Simulation summary

| Crystal | Space group | Theory | Frequency of the most intense Raman mode above 50 cm⁻¹ [cm-1] | Highest Γ-point phonon frequency without LO–TO splitting [cm-1] |
|---|---|---|---|---|
| KZnAs | P63/mmc | PBEsol | 243 | 243 |